We ran ωB97M-V//ωB97X-D3(BJ) on cleavage of the SnF–Br bond in gas-phase SnFBr (remark: not checked against measurements) and found that its bond dissociation energy D_0 is 3.38 eV.

When AlCl₃ on an isolated monolayer of WS₂ (intact molecule, surface coverage 0.72 nm^-2) is calculated with RPA@PBEsol//r2SCAN+rVV10 (remark: not checked against measurements; counts from the monomer, though the vapour can be largely dimers), the adsorption energy E_ads (negative = exothermic) is -0.57 eV.

We ran HSE06 on r2SCAN geometries on an O atom (bonded to 2 In and 2 Ga at 1.91 to 2.55 Å) in In-Ga-Zn oxide (amorphous, 1:3:2 metal atomic ratio) (quenched structure 3, no defects) (remark: such values missed their lab check; a learned potential made the glass) and found that its ¹⁷O quadrupole coupling C_Q (eQV_zz/h) is 4.01 MHz.

We ran LC-ωPBE-D3(BJ)/SMD//B3LYP-D4 on the aqueous cleavage of the Si-Ge bond of Si(GeH3)(OH)2-GeH3 (a cluster model of SiGe) by F⁻ (3 further explicit waters, etchant at 1 mol/L, associative path) (remark: this method missed its lab check) and found that its Gibbs energy change ΔG for forming the prereaction complex from the separated reactants at 25 °C is 22.8 kJ/mol, its Gibbs energy of activation Δ‡G for TS1 measured from the isolated reactants (formation of the Si-F bond, 25 °C) is 49.9 kJ/mol, its G_rel of the 1st intermediate (adduct, T = 25 °C, referenced to separated reactants) is 33.9 kJ/mol, its ΔG of TS2 vs. separated reactants (Si–Ge cleavage, 25 °C) is 47.7 kJ/mol, its G(INT2) − G(separated reactants) at 25 °C (bond broken, new group on the center) is 32.3 kJ/mol and its relative Gibbs energy of the third transition state (hydrogen transfer, 25 °C, separated reactants = 0) is 34.3 kJ/mol.

When the gas-phase reaction Nb2(CH3O)10 → 2 Nb(CH3O)5 is calculated with r2SCAN-D4//PBE0-D3(BJ) (remark: not checked against measurements), the ΔH_diss(298 K) is 134.6 kJ/mol.

We ran PBEsol on r2SCAN geometries on Co occupying the Al site at the (110) glide plane, sheared to the top of the [001] slip barrier, in RuAl in Pm-3m (remark: not checked against measurements; the reference site may not be converged; this method finds another magnetic state; the straight path's top, though a path that relaxes sideways is lower) and found that its segregation energy at the site closest to the fault plane (negative = bound) is 0.493 eV and its segregation energy at the lowest-energy site near the fault (negative = bound) is 0.011 eV.

When an isolated Cr⁰–Hg⁰ atom pair (energy: CM frame, scattering: classical, potential: repulsive part, state: lowest found) is calculated with scalar-relativistic r2SCAN (remark: not checked against measurements), the momentum-transfer cross section at 100 eV is 4.67 Å², the momentum-transfer cross section at 300 eV is 2.88 Å², the momentum-transfer cross section at 1000 eV is 1.61 Å² and the momentum-transfer cross section at 3000 eV is 0.878 Å².

We ran PBE0-D3(BJ)//ωB97X-D3(BJ) on the gas-phase EI fragmentation AlH₃(CO) + e⁻ → [AlH₂(CO)]⁺ + H + 2e⁻ (remark: not checked against measurements) and found that its Eth (thermochemical, 0 K) is 10.07 eV.

When wurtzite GaN with Sc on 33.3% of the cation sites ((0001) film at +2% biaxial strain, one quasi-random Ga32Sc16N48 cell) is calculated with r2SCAN+rVV10, the effective number of nearest neighbors of Ga is 4.0, the mean bond length around Ga is 1.974 Å, the effective number of nearest neighbors of Sc is 4.0, the mean bond length around Sc is 2.095 Å, the effective number of nearest neighbors of N is 3.9 and the mean bond length around N is 2.006 Å.

We ran DFT-HSE06 on N on O's site in amorphous In-Ga-Zn oxide (In:Ga:Zn = 1:1:2) (at an O site originally bonded to Zn at 1.94 Å, Zn at 2.00 Å, In at 2.12 Å, Ga at 2.14 Å, Fermi level at the conduction band minimum, against ½N2 and ½O2) (remark: a learned potential made the glass; not checked against measurements, and a related check on crystals missed; a single hole may be bound too weakly; one site in one model) and found that its charged-state formation energy (q = 0) is 4.72 eV.

We ran DFT-HSE06 on Hfᵢ in diamond cubic Si (most favourable atomic arrangement for each defect charge) (remark: the spin is unsure) and found that its lowest eigenvalue of the elastic dipole tensor in charge state +2, with the Fermi level at the VBM (positive for lattice expansion) is 9.4 eV, its P2 (principal elastic dipole components ordered P1 ≤ P2 ≤ P3, positive = expansive), q = +2, EF = E_VBM is 9.4 eV and its elastic dipole tensor, max. principal value (q = +2, EF at VBM, > 0 for expansion) is 11.2 eV.

We ran HSE06 on r2SCAN geometries on silver diffusing interstitially in Ta₂C in P-3m1 (remark: not checked against measurements; a lower, disordered structure isn't counted; a hybrid on so coarse a k-mesh is unreliable in a metal) and found that its migration barrier within the (001) plane is 2.89 eV.

We ran r2SCAN ΔSCF on r2SCAN+rVV10 geometries on a C atom (bonded to 3 H and O) of intact adsorbed SiMe3(OMe) on clean (100) surface of TiN (surface coverage 0.86 nm⁻²) (remark: not checked against measurements; the hole is probably overscreened in this small cell) and found that its core-level C 1s binding-energy shift (relative to C bonded to 3 H and O in gaseous SiMe3(OMe), after adding the adsorbate-free surface's work function) is -1.64 eV and its final-state (screening) part of the C 1s shift (relative to C bonded to 3 H and O in gaseous SiMe3(OMe), after adding the adsorbate-free surface's work function) is -2.35 eV.

When one Sb atom on free-standing monolayer 1T-HfSe2 with one Se vacancy in the upper face (where it lands from above) is calculated with r2SCAN+rVV10 (remark: this method missed its lab check), the height above the mid-plane of the sheet is 1.97 Å.

When gaseous Sn(OEt)2 is calculated with PBE0-D3(BJ), the shortest Sn-O bond length (center to ligand) is 1.966 Å, the longest Sn–O distance from central atom to ligand is 1.987 Å, the IAO partial charge of the central Sn atom is 0.95 e and the central-atom Sn charge from Bader charge analysis is 1.30 e.

We ran r2SCAN-D4//ωB97X-D3(BJ) on the gas-phase dissociative electron attachment e⁻ + TiEtCl → TiEt⁻ + Cl (remark: not checked against measurements) and found that its Eth (thermochemical, 0 K) is 4.53 eV.